DFT results

Pt₃Mo₈W (space group P2/m, #10), neutral vacant Mo site (Va_Mo) (site 1 of 5), 24 atoms per supercell / HSE / N(E) within ~0.4 eV of EF 0.686 states/eV per atom
Ga₂PtRh₂IrMn₂ (space group P4̄m2, #115) / HSE / N(E) within ~0.4 eV of EF 0.131 states/eV per atom / degree of spin polarisation around EF 22.17 % / highest spin magnetic moment among all atomic sites 4.157 Bohr magnetons
InZn₂Mg₅ (space group Fmmm, #69), neutral vacant Mg site (Va_Mg) (4-fold site), 32 atoms per supercell / HSE / N(E) within ~0.4 eV of EF 0.329 states/eV per atom
Ba2PtZn3Ga4 (space group P-4m2), neutral Ba interstitial, 30-atom cell / r²SCAN / N(E) within ~0.4 eV of EF 0.467 states/eV per atom